r²SCAN+U+rVV10 predicts that Cl5 Mn1 Sr1 Tl1 [C2/c] has a band centre from the valence band top (filled shells, Cl 3p) of -1.72 eV.
DFT (r2SCAN) predicts that stillwellite-type PrGeBO5 [P3_1] has an electron mass (in the ab plane) of 0.52 m_e and an electron mass (along c) of 0.58 m_e.
r²SCAN+rVV10 gives Cd1 Cl8 Ge2 Pb1 [P-1] a distance to the next valence band of 0.07 eV.
DFT (r2SCAN) gives SrCa2LaPt [P4/mmm] a mean Bader charge (Sr) of 0.68 e, a mean Bader charge (Ca) of 1.17 e, a mean Bader charge (La) of 0.04 e and a mean Bader charge (Pt) of -3.06 e.
DFT (r2SCAN) predicts that KNdP4O12 [P21] has a mean Bader basin volume (K) of 20.1 Å³, a mean Bader basin volume (Nd) of 16.0 Å³, a mean Bader basin volume (P) of 2.9 Å³ and a mean Bader basin volume (O) of 16.5 Å³.
r²SCAN shifted to the HSE06 gap predicts that Ag2 As1 Cs1 O4 [I-42m] has a calculated onset above band gap of 0.79 eV, an onset of direct absorption at 10 per μm of 4.99 eV, a direct absorption at 589 nm of 0.00 per μm and an efficiency of an ideal solar cell 0.5 μm thick by direct absorption of 2.2 %.
DFT (r2SCAN) predicts that Ta5Mo4Mn [P4/mmm] has a volume of 16 Å³/atom.
DFT (r2SCAN) predicts that Sc8CuGa2 [C2/m] has a nearest neighbours (Sc–Cu) of 2.68 Å and a nearest neighbours (Sc–Ga) of 2.79 Å.